Task: estimate the DD-PBE0 on HSE06 geometries result for substitutional scandium on the aluminum site adjacent to a native nitrogen interstitial in wurtzite aluminum nitride (charge +2, spin 1/2, about Cs symmetry, nucleus: Sc with 6 N at 2.00 to 2.34 Å, part of the defect, 2.33 Å from the atom with the most spin) (remark: transition-metal guests' couplings missed their lab check).
Answer: scandium-45 isotropic hyperfine constant -14.3 MHz and anisotropic hyperfine constant b of ⁴⁵Sc (A∥ = a + 2b) 1.25 MHz